DFT results

Compound, Space group, Theory, Mass density [g/cm3], Energy above the convex hull of competing phases [meV atom⁻¹], Cohesive energy [eV atom⁻¹], Fermi-level density of states [per eV per atom]
iron nickel arsenide Fe₃NiAs₄, #6, DFT (r2SCAN), 7.77, 31, 3.90, 0.23